Simulation summary

According to r2SCAN meta-GGA, zinc-blende AlP [F-43m] has a longitudinal sound velocity vl (polycrystalline) of 8.251 km s⁻¹, an aggregate shear-wave velocity VS of 4.695 km s⁻¹ and a Debye temperature from elastic wave velocities of 567.2 K. In the lab, it shows a Debye temperature of 687 K (300 K).
At the PET-MAD-S 1.6 (machine-learned potential) level, ordered In₀.₇₅Ga₀.₂₅As₀.₅Sb₀.₅ [Fmm2] shows a longitudinal sound velocity vl (polycrystalline) of 3.862 km s⁻¹, an aggregate shear-wave velocity VS of 2.112 km s⁻¹ and a Debye temperature from elastic wave velocities of 225.6 K.